Calculated properties

Calculations on TiNi<sub>9</sub>In<sub>2</sub> (#123) with r2SCAN meta-GGA yield a states at the Fermi level of 0.79 per eV per atom.
Calculations on Ca<sub>2</sub>MgZn<sub>3</sub> (#194) with r2SCAN meta-GGA yield a states at the Fermi level of 0.52 per eV per atom.